Calculated properties

Formula & Symmetry & System & Functional & Remark & Result & measured \\
\hline
tetragonal AlHg₂CuTe₄ & I4̄ & temperature: 300, grain: 20 & Boltzmann equation in r²SCAN & - & Tr(κL)/3 at 300 K from DFT (r2SCAN) and the Boltzmann transport equation 1.18 W/(m·K); lowest directional κL at 300 K (r2SCAN, phonon BTE) 1.15 W/(m·K); anisotropy factor κ_lat(max)/κ_lat(min) at T = 300 K from the BTE with the r2SCAN meta-GGA 1.08; average frequency-normalised phonon linewidth at 300 K (Boltzmann transport, r2SCAN) 4.18 %; fraction of the phonon thermal conductivity carried by interband tunneling at 300 K (r2SCAN BTE) 5.65 %; mean phonon thermal conductivity κph at 300 K and 20 nm grain size calculated with the r2SCAN functional 0.406 W/(m·K) & - \\
tetragonal In₂MgS₄ & P4₁22 & temperature: 300 & Boltzmann equation in r²SCAN+rVV10 & - & Tr(κL)/3 at 300 K from DFT (r2SCAN) and the Boltzmann transport equation 5.64 W/(m·K); lowest directional κL at 300 K (r2SCAN, phonon BTE) 5.37 W/(m·K); anisotropy factor κ_lat(max)/κ_lat(min) at T = 300 K from the BTE with the r2SCAN meta-GGA 1.15; average frequency-normalised phonon broadening at 300 K from r2SCAN including dispersion interactions 1.8 %; fraction of the phonon thermal conductivity carried by interband tunneling at 300 K (r2SCAN BTE) 5.21 % & - \\
MgGa2SiN4 & Pmn21 & temperature: 300, grain: 20 & Boltzmann equation in r²SCAN & - & Tr(κL)/3 at 300 K from DFT (r2SCAN) and the Boltzmann transport equation 76.62 W/(m·K); lowest directional κL at 300 K (r2SCAN, phonon BTE) 71.41 W/(m·K); anisotropy factor κ_lat(max)/κ_lat(min) at T = 300 K from the BTE with the r2SCAN meta-GGA 1.13; average frequency-normalised phonon linewidth at 300 K (Boltzmann transport, r2SCAN) 0.41 %; fraction of the phonon thermal conductivity carried by interband tunneling at 300 K (r2SCAN BTE) 0.22 %; mean phonon thermal conductivity κph at 300 K and 20 nm grain size calculated with the r2SCAN functional 8.58 W/(m·K) & - \\
trigonal AlGeO₃ & P3̄1m & temperature: 300, grain: 5 & Boltzmann equation in r²SCAN & - & Tr(κL)/3 at 300 K from DFT (r2SCAN) and the Boltzmann transport equation 44.69 W/(m·K); lowest directional κL at 300 K (r2SCAN, phonon BTE) 32.87 W/(m·K); anisotropy factor κ_lat(max)/κ_lat(min) at T = 300 K from the BTE with the r2SCAN meta-GGA 1.54; average frequency-normalised phonon linewidth at 300 K (Boltzmann transport, r2SCAN) 0.60 %; fraction of the phonon thermal conductivity carried by interband tunneling at 300 K (r2SCAN BTE) 1.00 %; r2SCAN-BTE mean phonon thermal conductivity κph at 300 K with 5 nm grains 3.84 W/(m·K) & - \\
orthorhombic Ga₅As₃Se₃ & Pmm2 & temperature: 300 & Boltzmann equation in r²SCAN & - & Tr(κL)/3 at 300 K from DFT (r2SCAN) and the Boltzmann transport equation 10.15 W/(m·K); lowest directional κL at 300 K (r2SCAN, phonon BTE) 6.38 W/(m·K); anisotropy factor κ_lat(max)/κ_lat(min) at T = 300 K from the BTE with the r2SCAN meta-GGA 2.36; average frequency-normalised phonon linewidth at 300 K (Boltzmann transport, r2SCAN) 0.72 %; fraction of the phonon thermal conductivity carried by interband tunneling at 300 K (r2SCAN BTE) 0.90 % & - \\
monoclinic Sc₂Se₂S & C2/m & - & Boltzmann equation in r²SCAN & - & Tr(κL)/3 at 300 K from DFT (r2SCAN) and the Boltzmann transport equation 4.26 W/(m·K); lowest directional κL at 300 K (r2SCAN, phonon BTE) 3.89 W/(m·K); anisotropy factor κ_lat(max)/κ_lat(min) at T = 300 K from the BTE with the r2SCAN meta-GGA 1.16; average frequency-normalised phonon linewidth at 300 K (Boltzmann transport, r2SCAN) 1.54 %; fraction of the phonon thermal conductivity carried by interband tunneling at 300 K (r2SCAN BTE) 4.99 % & - \\
monoclinic SnZr₃O₈ & P2 & temperature: 300, grain: 20 & Boltzmann equation in r²SCAN & - & Tr(κL)/3 at 300 K from DFT (r2SCAN) and the Boltzmann transport equation 7.60 W/(m·K); lowest directional κL at 300 K (r2SCAN, phonon BTE) 5.58 W/(m·K); anisotropy factor κ_lat(max)/κ_lat(min) at T = 300 K from the BTE with the r2SCAN meta-GGA 1.65; average frequency-normalised phonon linewidth at 300 K (Boltzmann transport, r2SCAN) 1.71 %; fraction of the phonon thermal conductivity carried by interband tunneling at 300 K (r2SCAN BTE) 5.52 %; mean phonon thermal conductivity κph at 300 K and 20 nm grain size calculated with the r2SCAN functional 3.67 W/(m·K) & - \\
rhombohedral SnGd₂I₂ & R3̄m & temperature: 300 & Boltzmann equation in r²SCAN+rVV10 & without scattering by spins & Tr(κL)/3 at 300 K from DFT (r2SCAN) and the Boltzmann transport equation 3.53 W/(m·K); lowest directional κL at 300 K (r2SCAN, phonon BTE) 0.80 W/(m·K); ratio of the largest to the smallest principal lattice thermal conductivity at 300 K in r2SCAN with van der Waals interactions 6.17 & - \\
tetragonal Al₂CuAsSe₂ & I4̄m2 & temperature: 300, grain: 1 & Boltzmann equation in r²SCAN & - & Tr(κL)/3 at 300 K from DFT (r2SCAN) and the Boltzmann transport equation 8.20 W/(m·K); lowest directional κL at 300 K (r2SCAN, phonon BTE) 4.58 W/(m·K); anisotropy factor κ_lat(max)/κ_lat(min) at T = 300 K from the BTE with the r2SCAN meta-GGA 2.19; average frequency-normalised phonon linewidth at 300 K (Boltzmann transport, r2SCAN) 1.39 %; fraction of the phonon thermal conductivity carried by interband tunneling at 300 K (r2SCAN BTE) 1.06 %; r2SCAN-BTE mean phonon thermal conductivity κph at 300 K with 1 nm grains 0.523 W/(m·K) & - \\
tetragonal Ga₄GeSb₂Te & I4̄ & temperature: 300 & Boltzmann equation in r²SCAN+rVV10 & - & Tr(κL)/3 at 300 K from DFT (r2SCAN) and the Boltzmann transport equation 13.36 W/(m·K); lowest directional κL at 300 K (r2SCAN, phonon BTE) 12.01 W/(m·K); anisotropy factor κ_lat(max)/κ_lat(min) at T = 300 K from the BTE with the r2SCAN meta-GGA 1.17; average frequency-normalised phonon linewidth at 300 K (Boltzmann transport, r2SCAN) 0.75 %; fraction of the phonon thermal conductivity carried by interband tunneling at 300 K (r2SCAN BTE) 0.65 % & - \\
orthorhombic Sn₄CaTe₅ & Immm & temperature: 300 & Boltzmann equation in r²SCAN+rVV10 & - & Tr(κL)/3 at 300 K from DFT (r2SCAN) and the Boltzmann transport equation 1.28 W/(m·K); vdW-corrected r2SCAN phonon thermal conductivity κph in the direction of poorest heat conduction at 300 K 0.87 W/(m·K); ratio of the largest to the smallest principal lattice thermal conductivity at 300 K in r2SCAN with van der Waals interactions 2.13; average frequency-normalised phonon broadening at 300 K from r2SCAN including dispersion interactions 5.5 %; fraction of the phonon thermal conductivity carried by interband tunneling at 300 K (r2SCAN BTE) 26.65 % & - \\
tetragonal MnMgTe₂ & I4̄2d & temperature: 300 & Boltzmann equation in r²SCAN & without scattering by spins & Tr(κL)/3 at 300 K from DFT (r2SCAN) and the Boltzmann transport equation 12.17 W/(m·K); lowest directional κL at 300 K (r2SCAN, phonon BTE) 11.89 W/(m·K); anisotropy factor κ_lat(max)/κ_lat(min) at T = 300 K from the BTE with the r2SCAN meta-GGA 1.04 & - \\
CuBe2GaSe4 & I-4 & temperature: 300 & Boltzmann equation in r²SCAN & - & Tr(κL)/3 at 300 K from DFT (r2SCAN) and the Boltzmann transport equation 14.53 W/(m·K); lattice thermal conductivity along the least conductive direction at 300 K (r2SCAN) 14.36 W/(m·K); lattice thermal conductivity anisotropy κ_max/κ_min at 300 K (r2SCAN) 1.02; mean fractional phonon linewidth ⟨Γ/ω⟩ at T = 300 K from r²SCAN 0.8 %; fraction of the phonon thermal conductivity carried by interband tunneling at 300 K (r2SCAN BTE) 0.59 % & - \\
Hf3SnO8 & P2 & temperature: 300, grain: 1 & Boltzmann equation in r²SCAN & - & Tr(κL)/3 at 300 K from DFT (r2SCAN) and the Boltzmann transport equation 11.42 W/(m·K); lowest directional κL at 300 K (r2SCAN, phonon BTE) 8.49 W/(m·K); anisotropy factor κ_lat(max)/κ_lat(min) at T = 300 K from the BTE with the r2SCAN meta-GGA 1.55; average frequency-normalised phonon linewidth at 300 K (Boltzmann transport, r2SCAN) 1.28 %; fraction of the phonon thermal conductivity carried by interband tunneling at 300 K (r2SCAN BTE) 2.68 %; r2SCAN-BTE mean phonon thermal conductivity κph at 300 K with 1 nm grains 1.25 W/(m·K) & - \\
ZnAlAsS & Pmm2 & temperature: 300 & Boltzmann equation in r²SCAN & - & Tr(κL)/3 at 300 K from DFT (r2SCAN) and the Boltzmann transport equation 15.36 W/(m·K); lattice thermal conductivity along the least conductive direction at 300 K (r2SCAN) 11.9 W/(m·K); anisotropy factor κ_lat(max)/κ_lat(min) at T = 300 K from the BTE with the r2SCAN meta-GGA 1.66; average frequency-normalised phonon linewidth at 300 K (Boltzmann transport, r2SCAN) 1.10 %; fraction of the phonon thermal conductivity carried by interband tunneling at 300 K (r2SCAN BTE) 0.00 % & - \\
orthorhombic InMg₂AgS₄ & Pmn2₁ & temperature: 300 & Boltzmann equation in r²SCAN+rVV10 & - & Tr(κL)/3 at 300 K from DFT (r2SCAN) and the Boltzmann transport equation 2.35 W/(m·K); lowest directional κL at 300 K (r2SCAN, phonon BTE) 1.98 W/(m·K); anisotropy factor κ_lat(max)/κ_lat(min) at T = 300 K from the BTE with the r2SCAN meta-GGA 1.44; average frequency-normalised phonon broadening at 300 K from r2SCAN including dispersion interactions 2.3 %; fraction of the phonon thermal conductivity carried by interband tunneling at 300 K (r2SCAN BTE) 6.16 % & - \\
monoclinic AlGaAg₂O₄ & C2/m & temperature: 300 & Boltzmann equation in r²SCAN & - & Tr(κL)/3 at 300 K from DFT (r2SCAN) and the Boltzmann transport equation 24.18 W/(m·K); lattice thermal conductivity along the least conductive direction at 300 K (r2SCAN) 17.52 W/(m·K); lattice thermal conductivity anisotropy κ_max/κ_min at 300 K (r2SCAN) 1.82; mean fractional phonon linewidth ⟨Γ/ω⟩ at T = 300 K from r²SCAN 1.2 %; fraction of the phonon thermal conductivity carried by interband tunneling at 300 K (r2SCAN BTE) 1.17 % & - \\
monoclinic InAsSe & C2/m & temperature: 300, grain: 20 & Boltzmann equation in r²SCAN+rVV10 & - & Tr(κL)/3 at 300 K from DFT (r2SCAN) and the Boltzmann transport equation 4.36 W/(m·K); lowest directional κL at 300 K (r2SCAN, phonon BTE) 1.08 W/(m·K); anisotropy factor κ_lat(max)/κ_lat(min) at T = 300 K from the BTE with the r2SCAN meta-GGA 7.60; average frequency-normalised phonon linewidth at 300 K (Boltzmann transport, r2SCAN) 1.28 %; fraction of the phonon thermal conductivity carried by interband tunneling at 300 K (r2SCAN BTE) 1.20 %; average lattice thermal conductivity at 300 K for a grain size of 20 nm (r2SCAN+rVV10) 1.729 W/(m·K) & - \\
tetragonal CdCuAgSiTe₄ & I4̄ & temperature: 300 & Boltzmann equation in r²SCAN & - & Tr(κL)/3 at 300 K from DFT (r2SCAN) and the Boltzmann transport equation 2.11 W/(m·K); lowest directional κL at 300 K (r2SCAN, phonon BTE) 2.09 W/(m·K); anisotropy factor κ_lat(max)/κ_lat(min) at T = 300 K from the BTE with the r2SCAN meta-GGA 1.01; average frequency-normalised phonon linewidth at 300 K (Boltzmann transport, r2SCAN) 2.89 %; fraction of the phonon thermal conductivity carried by interband tunneling at 300 K (r2SCAN BTE) 4.06 % & - \\
orthorhombic La₂Sr₂O₅ & Cmce & - & Boltzmann equation in r²SCAN & - & Tr(κL)/3 at 300 K from DFT (r2SCAN) and the Boltzmann transport equation 2.15 W/(m·K); lowest directional κL at 300 K (r2SCAN, phonon BTE) 1.88 W/(m·K); anisotropy factor κ_lat(max)/κ_lat(min) at T = 300 K from the BTE with the r2SCAN meta-GGA 1.22; average frequency-normalised phonon linewidth at 300 K (Boltzmann transport, r2SCAN) 4.71 %; fraction of the phonon thermal conductivity carried by interband tunneling at 300 K (r2SCAN BTE) 25.07 % & - \\
tetragonal ZrO₂ & - & temperature: 300 & Boltzmann equation in r²SCAN & - & Tr(κL)/3 at 300 K from DFT (r2SCAN) and the Boltzmann transport equation 5.44 W/(m·K); lowest directional κL at 300 K (r2SCAN, phonon BTE) 4.28 W/(m·K); anisotropy factor κ_lat(max)/κ_lat(min) at T = 300 K from the BTE with the r2SCAN meta-GGA 1.41; mean fractional phonon linewidth ⟨Γ/ω⟩ at T = 300 K from r²SCAN 5.1 %; fraction of the phonon thermal conductivity carried by interband tunneling at 300 K (r2SCAN BTE) 8.77 % & thermal conductivity 2.3 W/(m K) (TZP ceramic) \\
CdGaSbTe & Pca21 & temperature: 300 & Boltzmann equation in r²SCAN+rVV10 & - & Tr(κL)/3 at 300 K from DFT (r2SCAN) and the Boltzmann transport equation 4.18 W/(m·K); lowest directional κL at 300 K (r2SCAN, phonon BTE) 3.95 W/(m·K); anisotropy factor κ_lat(max)/κ_lat(min) at T = 300 K from the BTE with the r2SCAN meta-GGA 1.16; average frequency-normalised phonon linewidth at 300 K (Boltzmann transport, r2SCAN) 1.40 %; fraction of the phonon thermal conductivity carried by interband tunneling at 300 K (r2SCAN BTE) 2.00 % & - \\
tetragonal Sn₂BeMgP₄ & I4̄ & - & Boltzmann equation in r²SCAN & - & Tr(κL)/3 at 300 K from DFT (r2SCAN) and the Boltzmann transport equation 20.65 W/(m·K); lowest directional κL at 300 K (r2SCAN, phonon BTE) 20.09 W/(m·K); anisotropy factor κ_lat(max)/κ_lat(min) at T = 300 K from the BTE with the r2SCAN meta-GGA 1.04; average frequency-normalised phonon linewidth at 300 K (Boltzmann transport, r2SCAN) 0.47 %; fraction of the phonon thermal conductivity carried by interband tunneling at 300 K (r2SCAN BTE) 0.26 % & - \\
orthorhombic Hf₇B₆CN₂ & Cmmm & - & Boltzmann equation in r²SCAN & without scattering by electrons; metallic, and in good metals electrons carry most of the heat; the lattice part leaves out scattering by electrons, so may be too high & Tr(κL)/3 at 300 K from DFT (r2SCAN) and the Boltzmann transport equation 23.63 W/(m·K) & - \\
orthorhombic Au₂BaGeSe₄ & C222₁ & temperature: 300 & Boltzmann equation in r²SCAN+rVV10 & - & Tr(κL)/3 at 300 K from DFT (r2SCAN) and the Boltzmann transport equation 0.85 W/(m·K); vdW-corrected r2SCAN phonon thermal conductivity κph in the direction of poorest heat conduction at 300 K 0.61 W/(m·K); ratio of the largest to the smallest principal lattice thermal conductivity at 300 K in r2SCAN with van der Waals interactions 2.16; average frequency-normalised phonon broadening at 300 K from r2SCAN including dispersion interactions 2.5 %; fraction of the phonon thermal conductivity carried by interband tunneling at 300 K (r2SCAN BTE) 10.60 % & - \\
monoclinic CdCu₂SiTe₂Se₂ & C2 & temperature: 300 & Boltzmann equation in r²SCAN & - & Tr(κL)/3 at 300 K from DFT (r2SCAN) and the Boltzmann transport equation 3.44 W/(m·K); lowest directional κL at 300 K (r2SCAN, phonon BTE) 3.14 W/(m·K); anisotropy factor κ_lat(max)/κ_lat(min) at T = 300 K from the BTE with the r2SCAN meta-GGA 1.16; average frequency-normalised phonon linewidth at 300 K (Boltzmann transport, r2SCAN) 2.48 %; fraction of the phonon thermal conductivity carried by interband tunneling at 300 K (r2SCAN BTE) 2.45 % & - \\
tetragonal Zn₂GeTe₄ & I4̄ & temperature: 300 & Boltzmann equation in r²SCAN & - & Tr(κL)/3 at 300 K from DFT (r2SCAN) and the Boltzmann transport equation 4.95 W/(m·K); lattice thermal conductivity along the least conductive direction at 300 K (r2SCAN) 3.92 W/(m·K); lattice thermal conductivity anisotropy κ_max/κ_min at 300 K (r2SCAN) 1.39; mean fractional phonon linewidth ⟨Γ/ω⟩ at T = 300 K from r²SCAN 1.0 %; fraction of the phonon thermal conductivity carried by interband tunneling at 300 K (r2SCAN BTE) 0.95 % & - \\
Mg2NbN3 & P21/c & temperature: 300 & Boltzmann equation in r²SCAN & - & Tr(κL)/3 at 300 K from DFT (r2SCAN) and the Boltzmann transport equation 6.82 W/(m·K); lattice thermal conductivity along the least conductive direction at 300 K (r2SCAN) 6.09 W/(m·K); anisotropy factor κ_lat(max)/κ_lat(min) at T = 300 K from the BTE with the r2SCAN meta-GGA 1.21; average frequency-normalised phonon linewidth at 300 K (Boltzmann transport, r2SCAN) 2.11 % & - \\
monoclinic ZnNa₂SiO₄ & Pc & temperature: 300 & Boltzmann equation in r²SCAN & - & Tr(κL)/3 at 300 K from DFT (r2SCAN) and the Boltzmann transport equation 5.31 W/(m·K); lowest directional κL at 300 K (r2SCAN, phonon BTE) 4.15 W/(m·K); anisotropy factor κ_lat(max)/κ_lat(min) at T = 300 K from the BTE with the r2SCAN meta-GGA 1.60; average frequency-normalised phonon linewidth at 300 K (Boltzmann transport, r2SCAN) 2.58 %; fraction of the phonon thermal conductivity carried by interband tunneling at 300 K (r2SCAN BTE) 6.74 % & - \\
zircon-type VYO₄ & - & temperature: 300 & Boltzmann equation in r²SCAN & - & Tr(κL)/3 at 300 K from DFT (r2SCAN) and the Boltzmann transport equation 9.13 W/(m·K); lowest directional κL at 300 K (r2SCAN, phonon BTE) 8.04 W/(m·K); anisotropy factor κ_lat(max)/κ_lat(min) at T = 300 K from the BTE with the r2SCAN meta-GGA 1.41; average frequency-normalised phonon linewidth at 300 K (Boltzmann transport, r2SCAN) 1.89 %; fraction of the phonon thermal conductivity carried by interband tunneling at 300 K (r2SCAN BTE) 5.04 % & thermal conductivity 7 W/(m K) (single crystal, along a, undoped, approximate literature average) \\
Be4Te3Se & I-42m & temperature: 300 & Boltzmann equation in r²SCAN+rVV10 & - & Tr(κL)/3 at 300 K from DFT (r2SCAN) and the Boltzmann transport equation 42.21 W/(m·K); lowest directional κL at 300 K (r2SCAN, phonon BTE) 41.13 W/(m·K); anisotropy factor κ_lat(max)/κ_lat(min) at T = 300 K from the BTE with the r2SCAN meta-GGA 1.04; average frequency-normalised phonon broadening at 300 K from r2SCAN including dispersion interactions 0.3 % & - \\
AgMg2AlS4 & I-42m & - & Boltzmann equation in r²SCAN & - & Tr(κL)/3 at 300 K from DFT (r2SCAN) and the Boltzmann transport equation 3.68 W/(m·K); lowest directional κL at 300 K (r2SCAN, phonon BTE) 3.61 W/(m·K); anisotropy factor κ_lat(max)/κ_lat(min) at T = 300 K from the BTE with the r2SCAN meta-GGA 1.06; average frequency-normalised phonon linewidth at 300 K (Boltzmann transport, r2SCAN) 2.15 %; fraction of the phonon thermal conductivity carried by interband tunneling at 300 K (r2SCAN BTE) 4.62 % & - \\